formula & symmetry & system & functional & V/N [Å³/atom] \\
\hline
intermetallic RuCoAl & Cmcm, #63 & -0.8% biaxial strain in the (001) plane & PBEsol & 12 \\
Ga6P5As & Pmm2, #25 & - & LDA & 20 \\
Au2HgGeS2Te2 & C2 & - & LC-ωPBE & 29 \\
Pb5SSe4 & R3m & - & rMS-RPBEl & 39 \\
TeSe2 & C2, #5 & -0.8% uniaxial strain along [010] & r2SCAN+D3(BJ) & 29 \\
TiPtS2Te2 & P3m1 & - & rVV10 & 24 \\
intermetallic AuAg4Sn & C2/m, #12 & - & HSEsol & 18 \\
Cu2CdSnSTe3 & Cm, #8 & at 2 GPa & PBEsol & 26 \\
Be3CdSe2Te2 & Fmm2, #42 & - & MACE-MPA-0 (machine-learned potential) & 23 \\
sodium strontium lanthanum bromide NaSrLaBr6 & P3, #143 & - & PBEsol & 28 \\
ScTa3Ag4 & I4mm & - & PBEsol & 17 \\
NbAsS & Immm & -1.5% uniaxial strain along [001] & HSE06 & 17 \\